compound & space group & method & abs. cross section per particle volume (small sphere in water, 400–700 nm) [μm²/μm³] & abs. cross section per particle volume (small sphere in water, 700–1350 nm) [μm²/μm³] \\
\hline
La5Zn5Ga2 & C2/m & r²SCAN & 22 & 5.8 \\